Calculated properties

compound; symmetry; case; functional; remark; result
double perovskite RuHoBa2O6; -; -; r²SCAN and HSE06; -; "electronic permittivity 5.03; ionic permittivity 20.2; refractive index 2.24; birefringence 0.000; reflectance below the gap 0.147; electronic polarisability 19.8 Å³ per formula unit"
cesium tetrafluoroaluminate; P-62m; 300 K; DFT (r2SCAN); -; "cubic forces at classical thermal displacements percent of harmonic 17; four phonon percent of heat carrying phonons scattering 12; tunnelling percent of conductivity 14"
Ruddlesden-Popper barium orthostannate; I4/mmm; 600 K; DFT (r2SCAN); -; "cubic forces at classical thermal displacements percent of harmonic 23; four phonon percent of heat carrying phonons scattering 15; tunnelling percent of conductivity 11"
ZnK4As2; R-3m; -; HSE06 + SOC; -; undoped conductivity over relaxation time (900 K) 0.0026 ×10¹⁸ per Ω m s
ordered Sr0.5Ca0.5Te; R-3m; -; r²SCAN + SOC; -; "undoped conductivity over relaxation time (a, 900 K) 0.00017 ×10¹⁸ per Ω m s; undoped conductivity over relaxation time (c, 900 K) 0.00017 ×10¹⁸ per Ω m s"
Ti4Sr3BaO12; P4/mmm; -; DFT (r2SCAN); -; bulk modulus 187 GPa
GaSe2; P-1; holes in the valence band; r²SCAN + SOC; The undoped crystal's own electrons and holes change the coefficient by 10 μV/K or more up to 10¹⁸ per cm³ at 600 K and up to 10¹⁹ at 900 K, and the second set's often at heavier doping and lower temperature too. Those values, of which some even have their sign reversed, hang on the gap, and on giving electrons and holes the same relaxation time. r2SCAN usually makes a gap too narrow. HSE06 gives these bands a gap of 1.34 eV; "Seebeck coefficient at 600 K (doping 1e+18 per cm³) 662 μV/K; Seebeck coefficient at 600 K (doping 1e+19 per cm³) 540 μV/K; Seebeck coefficient at 600 K (doping 1e+20 per cm³) 343 μV/K; Seebeck coefficient at 600 K (doping 1e+21 per cm³) 148 μV/K"
In2BiSe4; P4/nnc; 300 K; r²SCAN+rVV10; -; "frequency below which heat is carried in 100 nm grains (50%) 32 cm-1; frequency below which heat is carried in 100 nm grains (90%) 112 cm-1"
Ga2Te2S; Imm2; -; r²SCAN and r²SCAN+rVV10; signs depend on the cell's orientation; "ions' part of the Pockels coefficient (r51) 1.43 pm/V; ions' part of the Pockels coefficient (r13) 0.76 pm/V; ions' part of the Pockels coefficient (r23) -0.28 pm/V; ions' part of the Pockels coefficient (r42) 0.33 pm/V; ions' part of the Pockels coefficient (r33) 0.19 pm/V"
SnZn2SiP4; I-4; -; hybrid DFT (HSE06); -; "electronic permittivity 9.28; refractive index 3.05; birefringence 0.014; reflectance below the gap 0.256; electronic polarisability 29.0 Å³ per formula unit"
V5KSe8; Cm; 300 K; DFT (r2SCAN); -; "lattice thermal conductivity within one 100 nm grain (a) 0.93 W/(m K); lattice thermal conductivity within one 100 nm grain (b) 2.2 W/(m K); lattice thermal conductivity within one 100 nm grain (c) 0.82 W/(m K)"
LaGa3B4O12; R32; -; DFT (r2SCAN); signs depend on the cell's orientation; "piezoelectric stress coefficient (e11) 1.04 C/m²; piezoelectric stress coefficient (e14) -0.32 C/m²"